Calculated properties

When BeMn4Se2Te3 in Cm is calculated with DFT-HSE06 (remark: not the ground state), the Mn-site bond length averaged over the 4 nearest neighbours is 2.684 Å.